Computed values

When ThCr2Si2-type Ir2YbSi2 is calculated with r2SCAN, the R(450 nm) is 41 %, the R(550 nm) is 46 %, the R(633 nm) is 51 % and the R(650 nm) is 52 %. When tetragonal Ru5V4Mg (P4/mmm) is calculated with r2SCAN, the imaginary part of the interband dielectric function at 3 eV is 30 and the imaginary part of the interband dielectric function at 5 eV is 11.